Crystal  Space group  Method  Longest distance from Cu to its first shell of neighbours [Å]
lautite (CuAsS)  -  r²SCAN  2.378
intermetallic AgCu2Al3  Fmm2  r²SCAN  2.726